crystal	symmetry	case	method	remark	highest zone-center phonon frequency [cm-1]	expt.
defect chalcopyrite CdAl2Se4	I-4	in the MgAl2Se4 lattice	HSE06	without LO-TO splitting	381	-
rhombohedral In5N2PAs2	R3m	-	PET-OMAD-S (machine-learned potential)	without LO-TO splitting	512	-
tetragonal ZrIn3 intermetallic	I4/mmm	biaxially strained by -1.2% in the (001) plane	PBEsol	without LO-TO splitting	197	-
SrNbNO2	I4cm	+1% uniaxial strain along [110], other dimensions held	PBEsol	without LO-TO splitting	901	-
orthorhombic lanthanum aluminum silicide (La2AlSi2)	Immm	-	r2SCAN	without LO-TO splitting	306	-
Ca2FeWO6	Fm-3m	-	PBEsol	without LO-TO splitting	849	-
La6LuScO2	Fm-3m	-	HSE06	without LO-TO splitting	292	-
orthorhombic La2In2O2Se3S	Pmc21	-	PBEsol	without LO-TO splitting	538	-
orthorhombic barium zinc bismuth phosphide (Ba2Zn4Bi3P)	C222	biaxially strained by +1.5% in the (001) plane	r2SCAN	without LO-TO splitting	188	-
K2TlCl3	Immm	+1.5% biaxial strain in the (100) plane	SevenNet-0 (machine-learned potential)	without LO-TO splitting	129	-
β-Sn	I41/amd	biaxially strained by -2% in the (110) plane	PET-OMAD-S (machine-learned potential)	without LO-TO splitting	133	unstrained Sn (β-Sn, I41/amd): highest zone-centre phonon = 132.5 cm⁻¹ (Γ5 mode, neutron scattering)
orthorhombic Sc3VO4Cl4	Fmm2	-	r2SCAN+D3(BJ)	without LO-TO splitting	671	-